- polar orthorhombic (Pca21) HfO$_{2}$ with Sr on 6.25% of the cation sites and W on 6.25% of the cation sites, zero stress, single Hf$_{28}$Sr$_{2}$W$_{2}$O$_{64}$ SQS cell, homogeneous polarization switching with polar and spacer layers interchanged: r2SCAN+rVV10 (remark: not checked against measurements) energy of the switched state referenced to the as-built state, dopants staying on the same sites -6.9 meV per formula unit, P$_{s}$ = ΔP/2 along the c axis 52.8 μC/cm²
- Cd1 Te1 in F$\bar{4}$3m, #216, [110] compression with full transverse and shear relaxation: r²SCAN Young's modulus E in the linear elastic regime 40 GPa
- amorphous gallium zinc oxide with an atomic Ga:Zn ratio of 1:2, O atom (bonded to 2 Ga and 2 Zn; 3.93 Å from the defect) at an O vacancy (charge 0; the missing O was bonded to 1 Ga and 2 Zn; nearest metals Zn at 1.3 Å, Ga at 1.6 Å, Zn at 1.7 Å, Zn at 3.4 Å and Ga at 3.5 Å): r²SCAN (remark: such values missed their lab check; a learned potential made the glass) NQCC C_Q for ¹⁷O -4.03 MHz, quadrupole asymmetry parameter η 0.76
- AlN(10-10), with one NH2 on each top Al and one H on each top N, band of the Al-N stretch of NH2 bonded to Al (mixed with the motion of the slab's own bonds; rock of NH2 bonded to Al; 5 modes per cell) at the reacting site after the step N-H* + HfCl4 → N-HfCl3* + HCl, 0.9 nm² cell: r2SCAN+rVV10 (remark: the product may have lower forms) average interatomic distance in the bonds that stretch 1.819 Å
- second transition state of F⁻ attack on the GeO$_{2}$ model cluster Ge(OH)$_{3}$-OGe(OH)$_{3}$ in aqueous solution (Ge–O cleavage pathway), 2 further explicit waters, etchant at 1 mol/L, associative path; at this point: Ge-O breaks: B3LYP-D4/C-PCM germanium–oxygen separation along the bond to the leaving group 2.681 Å, imaginary frequency magnitude 97 1/cm
- cluster of 3 Re atoms on Ir(111), unreacted adsorbed state: RPBE (remark: the same calculation in r2SCAN+rVV10 missed its lab check) E(heaped or upright) − E(flat-lying) 1.85 eV
- surface step Ta(N(CH$_{3}$)$_{2}$)4(NH$_{2}$)* → Ta(N(CH$_{3}$)$_{2}$)3(NH$_{2}$)* + N(CH$_{3}$)$_{2}$*, ε-TaN(10$\bar{1}$1), N termination: optB88-vdW//rev-vdW-DF2 (remark: the same calculation in rev-vdW-DF2 missed its lab check) intrinsic activation energy of the surface step, from the adsorbed reactant 0.40 eV
- ZnSe (F-43m) at 6.25% P occupancy of the Se site (1.4×10²¹ P atoms per cm³), neutral dopants in a periodic supercell, undoped r2SCAN lattice parameters, without SOC: HSE06 on r2SCAN geometries (remark: not checked against measurements) folding-corrected band slope dE/dk at the Fermi surface relative to the undoped band's 1.03, spectral weight of the unfolded band at the Fermi surface 72 %, P character of the band at the Fermi surface 16 %, band weight on replaced host atom (undoped, at FS) 5.0 %
- gas-phase reaction Hf(CH3O)(MeCp)2(CH3) + Si(NH2)4 → Hf(CH3O)(MeCp)(CH3)(NH2) + Si(NH2)3(cyclo[C(CH3)CHCHCHCH]), second reactant: a molecular model of an amino group; surface modeled: silicon nitride: PW6B95-D3(BJ)//ωB97X-D3(BJ) (remark: not checked against measurements) molar reaction enthalpy Δ$_{r}$H at T = 298 K 149.4 kJ mol⁻¹
- fluorinated α-Al$_{2}$O$_{3}$(1$\bar{1}$02) (8.2 terminal + 8.2 bridging F nm⁻²), recoil ejection of AlF3 from the surface, single trajectory, E$_{recoil}$ = 9.952 eV, AlF$_{3}$ with its bridging ligands kicked collectively along the outward normal, 3 Al–O + 4 F–Al bonds to the surface, Al depth 1.57 Å below the top atom, cell area 1.22 nm², 0 K: r2SCAN molecular dynamics (remark: may be off, as the trajectory didn't conserve energy well) greatest atomic displacement in the substrate at the instant the recoiling AlF$_{3}$ escapes 1.47 Å
- Ru1 Ti1 in Pm$\bar{3}$m, #221, Os$_\text{Ru}$: r²SCAN (remark: not checked against measurements) solution energy of Os relative to bulk Os and bulk Ru 0.06 eV
- PtSSe (Se-Pt-S from the bottom) on HfS$_{2}$ bilayer with the HfS$_{2}$ layer on AbC and the PtSSe layer on CbA sites, bottom-up stacking notation, uppercase anions, strained into a commensurate 1×1 cell: HSE06-D3(BJ) on r2SCAN+rVV10 geometries (remark: not checked against measurements) electrostatic potential difference (vacuum above minus vacuum below) -687.3 mV